{"formula": "4H-SiC", "case": "carbon-site chlorine complexed with silicon-site vanadium, 4H polytype, charge +1, spin 3/2, on the quasi-cubic site of C and the quasi-cubic site of Si, about Cs symmetry, nucleus: Cl with 3 Si at 2.24 to 2.55 Å and 1 V at 2.35 Å, part of the defect, 2.35 Å from the atom with the most spin", "xc": "DD-PBE0 on HSE06 geometries", "remark": "the isotropic part lacks core polarization", "Fermi contact term for ³⁵Cl [MHz]": 27.6, "anisotropic ³⁵Cl hyperfine parameter b (A∥ = a + 2b) [MHz]": 0.61}